We ran RPBE-D3(0) on r2SCAN+rVV10 geometries on one N2 molecule on free-standing graphene with a divacancy (remark: r2SCAN+rVV10 missed its lab check on the few such cases measured; bonds of the sheet break open; the gas bonds to the opening on its way, and may stay there; the molecule splits and forms again on the way; the molecule can also react with the sheet; partly strain, at r2SCAN+rVV10's lattice constant) and found that its energy relative to the free gas (at the transition state for passing through) is 3.31 eV and its barrier to pass through the sheet from its physisorption well is 3.42 eV.
When one argon atom on suspended monolayer 1H-WSe2 with a single top-side selenium vacancy is calculated with r2SCAN+rVV10 (remark: r2SCAN+rVV10 missed its lab check on the few such cases measured; bonds of the sheet break open; new bonds form within the sheet), the energy relative to the free gas (at the transition state for passing through) is 8.95 eV and the barrier to pass through the sheet from its physisorption well on the upper side is 9.04 eV.
When one He atom on a free-standing trigonal-prismatic (1H) MoS2 monolayer with one upper-plane S atom exchanged for O is calculated with r2SCAN+rVV10 (remark: r2SCAN+rVV10 missed its lab check on the few such cases measured), the energy relative to the free gas (at the transition state for passing through) is 5.46 eV, the adsorption energy (in its physisorption well on the upper side, negative if bound) is -0.019 eV and the barrier to pass through the sheet from its physisorption well on the upper side is 5.48 eV.